First-principles data

| compound | space group | theory | volume [Å³ per atom] |
|---|---|---|---|
| Ta3W2Co | Cmmm | PBEsol | 15.8 |
| Pt3BiSb2 | Cmcm, #63 | r2SCAN | 21.6 |